Computed values

Crystal  Symmetry  Case  Theory  Remark  Result
CaF2(111)  -  reaction Ca* + F* + Zn(C2H5)2(g) → Ca(C2H5)* + ZnF(C2H5)(g) at a top Ca atom (originally bonded to 7 F), 1.52 nm² cell  RPBE//r2SCAN+rVV10  not checked against measurements  energy change on ligand uptake 2.27 eV
MgZnSe2  P-4m2  interstitial Pd, an ordered alloy, with the pure elements as reservoirs  DFT-HSE06  a lower state may be missing; a hybrid suits this metal reservoir poorly; not checked against measurements  energy of defect formation with the Fermi level at the gap centre 0.78 eV; lowest-formation-energy charge state at midgap 0.00 e; formation energy in the +2 charge state with the Fermi level at the valence band maximum -0.14 eV; formation energy in the +1 charge state with the Fermi level at the valence band maximum -0.02 eV; formation energy in the 0 charge state with the Fermi level at the valence band maximum 0.78 eV
the gas-phase ligand exchange Ir(hfac)(CO)2 + Si2H6 → IrH(CO)2 + CF3C(O)CHC(CF3)OSiH2SiH3  -  hfac: hexafluoroacetylacetonate  ωB97X-D3(BJ)  -  entropy of the singlet transition state for step 1 of 2 relative to the separated reactants at 298 K and 1 bar -159.1 J/(mol K); ΔZPE‡ relative to separated reactants (singlet path, step 1 of 2) 1.1 kJ mol⁻¹
molybdenite (MoS2)  P63/mmc  (C_S–C_S) defect complex, 2H polytype, at the measured lattice, charge -1, D3h symmetry, local vibrational mode: the 2nd highest of 5, shared by the defect's C and C, 2-fold degenerate  DFT-HSE06  -  vibrational frequency in the harmonic approximation 704 cm⁻¹
a-InGaO (In:Ga = 2:1)  -  O atom (bonded to 2 In and 1 Ga; 3.29 Å from the defect) at an O vacancy (charge 0; the missing O was bonded to 4 In; nearest metals In at 1.6 Å, In at 2.2 Å, In at 2.2 Å, In at 2.6 Å and In at 3.6 Å)  LAK on r2SCAN geometries  such values missed their lab check; a learned potential made the glass  C_Q(¹⁷O) 4.85 MHz
surface step (CH3)2NNH2* + O* → CH3N(CH2)NH2* + OH* on an Ru(0001) slab carrying 9.8 preadsorbed O atoms per nm²  -  slab cell with a surface area of 1.02 nm²  harmonic transition-state theory on rev-vdW-DF2  this method missed its lab check on clean surfaces' barriers; may be too fast, as any rise to the separated fragments isn't counted  lg(kf/s⁻¹) at 200 °C, site-normalised, unit coverages 1.9; lg(kf/s⁻¹) at 300 °C, site-normalised, unit coverages 4.0; lg(kf/s⁻¹) at 400 °C, site-normalised, unit coverages 5.5
aqueous oxidation of the Si-Si bond of SiH(OH)-SiH2 in the ring SiH(OH)(SiH2)5 (a cluster model of amorphous silicon) by HO2⁻  -  explicit solvation by 3 extra waters, 1 molar etchant, oxidation in more than one elementary step  B3LYP-D4/C-PCM  this method missed its lab check  G(top) − G(bottom) at 25 °C for the two points that set the ωB97M-V barrier 42.8 kJ mol⁻¹
an O vacancy with added H and F near the interface of amorphous HfO2 on amorphous InGaZnO4  -  0.0 Å into the amorphous HfO2 from interface 1  TASK  one site in one model; one charge is only metastable; the same calculation in HSE06 missed its lab check  (+2/0) charge transition level above the a-InGaZnO4 VBM 3.41 eV
reaction Ni(acac)2(g) + 1/2 (CH3)3CNH2(g) → Ni(s) + 2 Hacac(g) + 3/4 C2H4(g) + 1/2 HCN(g)  -  Hacac: acetylacetone (enol), acac: acetylacetonate  rev-vdW-DF2  this method missed its lab check, putting depositions too far uphill  ZPE-uncorrected reaction energy (electronic energies only) 1.52 eV; Gibbs reaction energy at 200 °C, all gases at 1 bar each -0.14 eV; Gibbs reaction energy at 300 °C, all gases at 1 bar each -0.45 eV; Gibbs reaction energy at 400 °C, all gases at 1 bar each -0.75 eV
F/GaAs(110) with 4.4 F atoms nm⁻² adsorbed on the originally clean surface  -  removal of one surface atom as AsF3(g), 1.35 nm² slab cell  RPBE//r2SCAN+rVV10  not checked against measurements; a rebuilt layer, which a real surface needn't reach; an upper bound  E_removal (easiest site found, any ligands from the surface) 2.85 eV
the aqueous cleavage of the Si-Ge bond of Si(OH)3-Ge(SiH3)3 (a cluster model of SiGe) by HF  -  3 further explicit waters, etchant at 1 mol/L, associative path  B3LYP-D4/C-PCM  this method missed its lab check; ωB97M-V's barriers for Ge and SiGe are far above those from measured etch rates  G(top) − G(bottom) at 25 °C for the two points that set the ωB97M-V barrier 63.1 kJ mol⁻¹
reaction of Zr(N(CH3)2)4 with Al(CH3)3 in the gas phase to give Zr(N(CH3)2)3(CH3) and Al(N(CH3)2)(CH3)2  -  -  collision-limit rate theory on PW6B95-D3(BJ)//ωB97X-D3(BJ)  not checked against measurements; no saddle was found, and the real rate may be far lower; the pair may be trapped as a complex  log10 k∞ at 100 °C (upper limit, k∞ in cm³ molecule⁻¹ s⁻¹) -10.5; log10 k∞ at 200 °C (upper limit, k∞ in cm³ molecule⁻¹ s⁻¹) -10.2; log10 k∞ at 300 °C (upper limit, k∞ in cm³ molecule⁻¹ s⁻¹) -10.0; log10 k∞ at 400 °C (upper limit, k∞ in cm³ molecule⁻¹ s⁻¹) -9.9
h-BN  P63/mmc  (Si_B–C_B) defect complex, at the measured lattice, charge +1, spin 1/2, about C1 symmetry, nucleus: B with 3 N at 1.41 to 1.51 Å, 2.62 Å from the atom with the most spin  r2SCAN on HSE06 geometries  in a test radical the isotropic part was over 25% off the all-electron value  a_iso(¹¹B) -2.35 MHz; dipolar hyperfine coupling T of ¹¹B (A∥ = a_iso + 2T) -0.62 MHz
gas-phase ligand exchange via proton transfer PtCl2(CO)2 + CH3C(O)OH → Pt(CH3C(O)O)Cl(CO)2 + HCl  -  -  ωB97X-D3(BJ)  a species has a lower, rearranged form  d(Pt–O) of the new bond in the first product 2.02 Å; MBO(Pt–O) for the new bond in the first product 0.59; net atomic charge of Pt in the first product by Hirshfeld partitioning 0.32 e
gas-phase formation of Si(CH3)2(OH)2 and CH4 from Si(CH3)3(OH) and H2O by protonolysis  -  -  ωB97X-D3(BJ)  -  d(Si–O) of the new bond in the first product 1.66 Å; MBO(Si–O) for the new bond in the first product 1.21; net atomic charge of Si in the first product by Hirshfeld partitioning 0.48 e; newly formed H–C bond distance in product 2 1.10 Å; MBO of the newly formed H–C bond in product 2 1.00
α-cristobalite SiO2(101) with OSiMe3 and OH coverages of 2.4 and 2.4 nm⁻²  -  C atom (in a molecule with no bond to the surface; bonded to 3 H and C) of intact adsorbed butanal, coverage = 0.61/nm2  PBEsol ΔSCF on r2SCAN+rVV10 geometries  not checked against measurements; one of several forms of this termination; at best metastable, as a reacted form is lower  core-level C 1s binding-energy shift (relative to C bonded to 3 H and C in gaseous butanal) -0.71 eV
gaseous Pd(MeCp)(allyl)  -  name: (allyl)(methylcyclopentadienyl)palladium  ωB97M-V//ωB97X-D3(BJ)  -  C 2p weight in the excess-electron MO of the rearranged anion 64 %; Pd 4d weight in the excess-electron MO of the rearranged anion 32 %; r_rms of the excess-electron orbital (rearranged anion) 2.4 Å
amorphous In-Ga-Zn oxide (In:Ga:Zn = 1:4:1)  -  Ga atom (bonded to 5 O; 3.16 Å from the defect) at interstitial H (charge -1; as H on metal; nearest metals Ga at 1.6 Å, Zn at 2.4 Å, Ga at 2.8 Å, Zn at 2.9 Å and Ga at 3.0 Å)  DFT-r2SCAN  not checked against measurements; a learned potential made the glass; usually not the lowest form at this charge; without the cell's charged background, about 0.2 eV higher per unit of positive charge; with the core hole its sign may differ  initial-state Ga 1s core-level binding energy shift relative to the Ga average in the defect-free film 0.25 eV; change in the atom's initial-state Ga 1s binding energy on introducing the defect -0.10 eV
MgO  -  (Na_Mg–N_O) defect complex, most favourable atomic arrangement for each defect charge  DFT-r2SCAN  the supercell may bias an open shell's anisotropy; not checked against measurements  P_min (q = -1, EF at VBM), lowest principal value of the elastic dipole tensor Pij (P > 0 for expansion) 8.2 eV; intermediate principal double-force moment of the defect (elastic dipole, positive = expansive), charge -1, Fermi level at the top of the valence band 8.8 eV; most positive principal value of the elastic dipole tensor for charge state -1, Fermi level pinned at the VBM (positive for an expansive defect) 8.8 eV
amorphous In-Zn oxide (In:Zn = 1:2)  -  O atom (bonded to 1 In and 3 Zn; 3.40 Å from the defect) at interstitial H (charge -1; as a hydroxyl; nearest metals Zn at 2.4 Å, Zn at 2.5 Å, Zn at 2.5 Å, Zn at 2.5 Å and In at 3.1 Å)  LAK on r2SCAN geometries  such values missed their lab check; a learned potential made the glass; it may ionize in a larger cell; metals trap two of the electrons, and in HSE06 such forms are almost never as stable as charge +1; includes a lasting rearrangement of the glass  C_Q(¹⁷O) 1.62 MHz
one additional N atom incorporated in an amorphous Ru72B28 matrix  -  single cell, most stable site, neighbours Ru 1.95, 1.99, 1.99, 2.02, 2.15 Å, no ZPE  RPBE on rescaled r2SCAN geometries  not checked against measurements; a most stable site has a host atom moved to another place, and a lower one may have been missed; a learned potential made the glass  E_sol (most stable site, per atom, vs. N2 gas) 0.61 eV
Si  -  (Se_Si–S_Si) defect complex, total magnetization (μB): 0 for q = +2, 1 for q = +1  DD-r2SCAN  -  double donor level (2+/+) above Ev 0.71 eV; double donor level (2+/+) below Ec 0.44 eV
complex of added Cl and an N dangling bond (two Si nearest neighbors) in the vicinity of the Si4O5N2/Si(001) interface  -  4.5 Å into the a-Si4O5N2 from interface 2  DFT-r2SCAN  one site in one model; the site was built around H, so may be tight; a lower structure may be missing; not checked against measurements  binding energy Eb with respect to a free Cl atom (EF at the Si VBM, Eb > 0 if bound) 1.83 eV; binding energy referenced to a single Cl atom in vacuum (Fermi level midway between the Si VBM and CBM, positive for exothermic binding) 1.45 eV; binding energy relative to an isolated Cl atom with the Fermi level at the Si conduction band minimum (positive = bound) 1.07 eV
hydroxyl-covered monoclinic ZrO2(-111) with a bridging OH density of 4.5 × 10¹⁴ cm⁻²  -  C atom (in C9H17N2O3Zr; bonded to 3 H and N; one of 3 alike) of the adsorbed product of the step O-Zr(C5H5)(NMe2)2* + O3 → O-Zr(C5H5)(NMe2)(NMeCH2-OOOH)* (earlier: ZrCp(NMe2)3 binds at O-H and loses NMe2 as HNMe2), coverage = 0.75/nm2  r2SCAN ΔSCF on r2SCAN+rVV10 geometries  not checked against measurements; the product may have lower forms  C 1s binding energy shift with respect to C bound to 3 H and one N in gas-phase CpZr(NMe2)3 -0.87 eV; initial-state part of the C 1s shift (relative to C bonded to 3 H and N in gaseous ZrCp(NMe2)3) 0.33 eV; ΔEFS(C 1s) relative to C bonded to 3 H and N in gaseous CpZr(NMe2)3 -1.20 eV